Simulation summary

According to PBEsol, Co1 Fe2 Mn2 Ni1 Pt2 [Pm, #6] (1/1 SL) has a ΔE_f of 0.09 eV/atom.
At the PBE+D3 level, antifluorite sodium monoxide shows a ΔE_f of -1.29 eV/atom. As measured, Na2O (Fm-3m) has a formation enthalpy of -415.9 kJ/mol, or -1.437 eV/atom (298 K).
At the LAK level, Br1 Cl1 Cs1 I1 Sn1 [P4/mmm, #123] (2/2 SL) (remark: doubtful: it includes the strain energy of another functional's geometry) shows a ΔE_f of -1.39 eV/atom.
At the PET-OMat-S (machine-learned potential) level, Co1 Cu1 Pt1 [Imm2, #44] shows a ΔE_f of -0.04 eV/atom.